## Sr2MnHfO6 in I4/m
r²SCAN, with HSE06's ε∞ results
maximum phonon frequency ω<sub>max</sub> at Γ (with NAC): 828 cm^-1
birefringence in the static limit: 0.21